Calculated properties

S on Pt's site at the intrinsic stacking fault on (111) in Pt (Fm-3m) was studied in r2SCAN meta-GGA, where its Bader charge on S at the site closest to the fault plane equals -0.07 e, its d_min(S–X) at the site nearest the fault plane, X = any neighboring atom equals 2.233 angstrom, its net atomic charge of S from Bader analysis, far from the fault equals -0.04 e, its distance between S and its closest neighboring atom, far from the fault equals 2.337 angstrom and its V_rel (far from the fault) equals 2.7 Å³.
An S atom (bonded to H and C, and to Hf of the surface; donating an H bond to O) of intact adsorbed PhSH on hydroxylated monoclinic HfO2(-111), with 2.3 terminal OH and 2.3 bridging OH per nm² (coverage 0.76 per nm²) was studied in r²SCAN on r²SCAN+rVV10 geometries, where its ground-state partial charge on S from Bader analysis equals -0.14 e, its q_Bader(S) with the core hole (hole charge included) equals -0.14 e and its number of electrons gained by the adsorbate on core-hole formation from Bader analysis, which overestimates the charge transfer equals 0.20.